We ran HSE06 on monoclinic Sr<sub>2</sub>AgAs<sub>2</sub> (C2/m) and found that its computed direct gap E<sub>g</sub>^dir is 0.58 eV, its bandgap calculated with spin–orbit coupling (SOC) is 0.18 eV and its computed SOC-corrected minimum direct gap is 0.59 eV.
When monoclinic CsBaVS<sub>4</sub> (P2<sub>1</sub>/m) is calculated with HSE06, the computed direct gap E<sub>g</sub>^dir is 2.60 eV and the bandgap calculated with spin–orbit coupling (SOC) is 2.48 eV.
We ran HSE06 on orthorhombic LaMgON (Pmc2<sub>1</sub>) and found that its computed direct gap E<sub>g</sub>^dir is 2.11 eV and its bandgap calculated with spin–orbit coupling (SOC) is 1.98 eV.
When tetragonal Cd<sub>2</sub>SbBr (I-42d) is calculated with HSE06, the computed direct gap E<sub>g</sub>^dir is 1.28 eV, the bandgap calculated with spin–orbit coupling (SOC) is 1.13 eV and the computed SOC-corrected minimum direct gap is 1.17 eV.
We ran HSE06 on triclinic C<sub>12</sub>H<sub>14</sub>N<sub>6</sub>Ni (P-1) and found that its computed direct gap E<sub>g</sub>^dir is 4.49 eV and its bandgap calculated with spin–orbit coupling (SOC) is 4.48 eV.
We ran HSE06 on CeCu2NpO2S2 (P4mm) and found that its computed direct gap E<sub>g</sub>^dir is 2.22 eV.
When monoclinic C<sub>10</sub>H<sub>24</sub>N<sub>2</sub>O<sub>4</sub> (C2/m) is calculated with HSE06, the computed direct gap E<sub>g</sub>^dir is 5.44 eV and the bandgap calculated with spin–orbit coupling (SOC) is 5.36 eV.
We ran HSE06 on tetragonal RbNaTa<sub>2</sub>O<sub>6</sub> (P4/mmm) and found that its computed direct gap E<sub>g</sub>^dir is 3.78 eV, its bandgap calculated with spin–orbit coupling (SOC) is 3.47 eV and its computed SOC-corrected minimum direct gap is 3.78 eV.
When Nb3AtBr7 (P3m1) is calculated with HSE06, the computed direct gap E<sub>g</sub>^dir is 1.22 eV.
We ran HSE06 on monoclinic N<sub>2</sub>O<sub>4</sub> (dinitrogen tetraoxide) (P2<sub>1</sub>/c) and found that its computed direct gap E<sub>g</sub>^dir is 4.28 eV and its bandgap calculated with spin–orbit coupling (SOC) is 4.21 eV.
When Cu2IBr3 (Pm) is calculated with HSE06, the computed direct gap E<sub>g</sub>^dir is 1.28 eV.
When monoclinic Cs<sub>2</sub>CaZn<sub>2</sub>O<sub>4</sub> (C2/m) is calculated with HSE06, the computed direct gap E<sub>g</sub>^dir is 3.79 eV and the bandgap calculated with spin–orbit coupling (SOC) is 3.78 eV.
When C16H16N2O4 (P-1) is calculated with r2SCAN+rVV10, the computed direct gap E<sub>g</sub>^dir is 3.23 eV.
We ran r2SCAN on triclinic BaNiPuS<sub>4</sub> (P-1) and found that its computed direct gap E<sub>g</sub>^dir is 0.34 eV and its bandgap calculated with spin–orbit coupling (SOC) is 0.38 eV.
We ran HSE06 on BaS3O9 (P21) and found that its computed direct gap E<sub>g</sub>^dir is 4.80 eV and its bandgap calculated with spin–orbit coupling (SOC) is 4.77 eV.
We ran HSE06 on monoclinic C<sub>8</sub>H<sub>17</sub>N<sub>3</sub>O<sub>5</sub> (P2<sub>1</sub>) and found that its computed direct gap E<sub>g</sub>^dir is 6.50 eV and its bandgap calculated with spin–orbit coupling (SOC) is 6.41 eV.